Computed values

compound	symmetry	case	functional	result
tetragonal Sr-Li-Pt-Pb compound SrLi₂PtPb	No. 107	-	DFT (r2SCAN)	DOS near E_F (about ±0.2 eV) 0.369 states/eV per atom
tetragonal Mg-Sc-Pb compound Mg₂ScPb	No. 123	in the Mg₂ScSn lattice	MVS	DOS near E_F (about ±0.2 eV) 0.341 states/eV per atom; Fermi-surface average of v_F 6.800 10⁵ m/s
Ti3Pt4	I4/mmm	+0.8% uniaxial strain along [100]	BEEF-vdW	DOS near E_F (about ±0.2 eV) 0.861 states/eV per atom; elastic strain energy 0.164 meV atom⁻¹; σ (uniaxial, tension positive) 0.460 GPa
CuAl2-type Ta₂Ni	-	-	MS-PBEl	DOS near E_F (about ±0.2 eV) 0.962 states/eV per atom
hexagonal lutetium monoxide	No. 194	in the ScO lattice	DFT (r2SCAN)	DOS near E_F (about ±0.2 eV) 0.253 states/eV per atom; unscreened plasma energy averaged over polarisation directions 5.244 eV; bare in-plane plasma frequency ω_p,ab 3.494 eV; Drude plasma energy ħω_p along the c axis 7.622 eV; ρ × λ (directional average) 12.69 10⁻¹⁶ Ω m²; in-plane ρ_0 × λ (⊥ c) 28.70 10⁻¹⁶ Ω m²
orthorhombic Au-Ag-Al compound Au₂AgAl	No. 65	-	DFT (PBEsol)	DOS near E_F (about ±0.2 eV) 0.267 states/eV per atom; Fermi-surface average of v_F 10.48 10⁵ m/s; arithmetic mean of the Voigt and Reuss shear moduli 24.88 GPa; Young's modulus E in the Hill approximation 70.55 GPa; unscreened plasma energy averaged over polarisation directions 7.577 eV; ρ × λ (directional average) 9.907 10⁻¹⁶ Ω m²
trigonal Ti₂SnS₅Se	No. 156	-	optB86b-vdW	DOS near E_F (about ±0.2 eV) 0.145 states/eV per atom
monoclinic InGa₂AlN₂As₂	No. 6	-	DFT (PBEsol)	DOS near E_F (about ±0.2 eV) 0.180 states/eV per atom
cubic Ti-W-Ni compound Ti₂WNi	No. 225	[001] axis strained uniaxially by +1%	LDA (VWN)	DOS near E_F (about ±0.2 eV) 0.520 states/eV per atom; Fermi-surface average of v_F 3.034 10⁵ m/s
monoclinic In-Zn compound InZn₂	No. 12	-	hybrid DFT (HSE06)	DOS near E_F (about ±0.2 eV) 0.265 states/eV per atom
tetragonal LuGeTe	No. 129	-	DFT (r2SCAN)	DOS near E_F (about ±0.2 eV) 0.426 states/eV per atom
ErAuCu4	F-43m	-	rMS-RPBEl	DOS near E_F (about ±0.2 eV) 0.950 states/eV per atom; spin polarization ratio near the Fermi energy -39.13 %; maximum local spin moment 2.726 Bohr magnetons
orthorhombic Ir-Pd-Li compound Ir₂PdLi₃	No. 65	-	MS0	DOS near E_F (about ±0.2 eV) 0.744 states/eV per atom
Ga2AlN2P	P3m1	+2% biaxial strain in the (11-20) plane, other dimensions held	DFT (r2SCAN)	DOS near E_F (about ±0.2 eV) 0.059 states/eV per atom; unscreened plasma energy averaged over polarisation directions 1.729 eV; ρ × λ (directional average) 87.91 10⁻¹⁶ Ω m²; elastic strain energy 11.49 meV atom⁻¹; mean biaxial stress (tension positive) 6.421 GPa
tetragonal Ti-W-Ni compound Ti₃WNi₂	No. 123	-	PBEsol+SOC	DOS near E_F (about ±0.2 eV) 1.202 states/eV per atom
orthorhombic W-Mo-Rh-Cu compound WMoRhCu	No. 47	-	DFT (r2SCAN)	DOS near E_F (about ±0.2 eV) 0.889 states/eV per atom; Fermi-surface average of v_F 3.768 10⁵ m/s; unscreened plasma energy averaged over polarisation directions 5.968 eV; ρ × λ (directional average) 6.922 10⁻¹⁶ Ω m²